With RPBE, we obtain for P diffusion along the Σ13 (31-40)[0001] symmetric tilt grain boundary in hcp Ru (remark: the same calculation in r2SCAN missed its lab check) a Q along [0001] (formation + migration) of 2.13 eV, a Q along [5-720] (formation + migration) of 2.52 eV, an activation energy in the easiest direction minus the bulk value of -1.22 eV and a difference between grain-boundary and bulk activation energies plus segregation energy (lowest-barrier direction) of -3.31 eV.